Simulation summary

Task: estimate the r²SCAN+rVV10 with HSE06 band edges result for a La atom occupying a Cd lattice site (La_Cd) in wurtzite CdSe (growth conditions giving the lowest defect formation energy) (remark: further charges may be stable).
Answer: formation energy (charge +1, Fermi level at VBM) -0.15 eV and formation energy (charge 0, Fermi level at VBM) 1.42 eV

Task: estimate the r²SCAN+U result for the SrNi2(AsO4)2 (0001) surface in R-3, No. 148 (terminated by half a plane of Sr, with O beneath).
Answer: perpendicular relaxation of the outermost strontium atoms away from the slab's central plane -0.46 Å

Q: What does r²SCAN give for a random solid solution of (Sr0.625Ca0.375)2SiO4 in P2_1/c, No. 14?
A: The V/N is 13.4 Å3/atom.

Q: What does HSE give for a Si atom occupying an Al lattice site (Si_Al) in alpha-Al2O3?
A: The total magnetization for charge state q = +1 is 0 μB and the total magnetization for charge state q = -1 is 0 μB.

Task: estimate the r²SCAN+rVV10 result for C20H12Ag2O4 in C2/c, No. 15.
Answer: relaxation strain of the exfoliated layer 0.0 %, basal spacing of the crystal 7.55 Å and closest atomic contact between neighboring layers 2.03 Å

Q: What does r²SCAN+rVV10 give for B2S3 in R-3c, No. 167?
A: The relaxation strain of the exfoliated layer is 0.0 %, the basal spacing of the crystal is 3.49 Å and the closest atomic contact between neighboring layers is 3.51 Å.

Q: What does r²SCAN+rVV10 give for the Ag2HgSnTe2Se2 (111) surface in Fmm2, No. 42 (terminated by half a plane of Hg, with Se beneath and, on the other side, terminated by half a plane of Hg, with Te beneath)?
A: The average surface energy is 0.36 J m⁻² and the isotropic part of the mean tensile surface stress is 0.0 N/m.

Q: What does r²SCAN give for the Rb2Pt3US6 (010) surface in Fmmm, No. 69 (terminated by half a plane of Rb, with Rb beneath, from the bulk band edges)?
A: The CBM depth below vacuum is 2.43 eV.

Q: What does r²SCAN give for the cubic Laves phase EuAl2 (111) surface (terminated by half a plane of Al, with Eu beneath)?
A: The perpendicular relaxation of the outermost aluminum atoms away from the slab's central plane is -0.21 Å.

Task: estimate the r²SCAN+rVV10 result for the Bi4In2S9 (01-12) surface in P-3c1, No. 165 (S-terminated, with 2 S beneath, from the bulk band edges).
Answer: CBM depth below vacuum 4.40 eV

Q: What does r²SCAN with HSE06 band edges give for a F atom occupying an O lattice site (F_O) in titanite (CaTiSiO5) in C2/c, No. 15 (Wyckoff site 4e at 0, 0.07, 0.25, growth conditions giving the lowest defect formation energy) (remark: further charges may be stable; Its formation energy is below zero at every Fermi level, so either the crystal takes up this defect in bulk, or a competing phase that would limit it isn't listed)?
A: The formation energy for EF in the middle of the band gap is -1.76 eV.

Task: estimate the r²SCAN result for a random solid solution of Sr0.625Ba0.375Gd2O4 in Pnma, No. 62.
Answer: enthalpy of formation -3.49 eV atom⁻¹

Task: estimate the HSE result for Cl on Se's site next to Cl on Se's site in zinc-blende ZnSe in F-43m (remark: the host may rearrange around Cl_Se–Cl_Se(0)).
Answer: metastable trap level Et − Ev (+/0) 1.72 eV and metastable trap depth Ec − Et (+/0) 0.69 eV

Task: estimate the r²SCAN+rVV10 with HSE06 band edges result for Te on Cd's site in Mg2CdTe3 in Cc.
Answer: trap level Et − Ev (−/2−) 1.86 eV and trap depth Ec − Et (−/2−) 0.85 eV

Q: What does HSE give for a Te vacancy (V_Te) in ordered CuGa0.5Al0.5Te2 in I-4, No. 82?
A: The trap level Et − Ev (2+/0) is 0.04 eV, the trap depth Ec − Et (2+/0) is 1.55 eV, the trap level Et − Ev (0/2−) is 1.06 eV and the trap depth Ec − Et (0/2−) is 0.53 eV.

Q: What does r²SCAN+rVV10 give for the BaSn2O2(OH)2 (001) surface in P2_1/m, No. 11 (Sn-terminated, with Sn and H beneath, from the bulk band edges)?
A: The CBM depth below vacuum is 3.18 eV.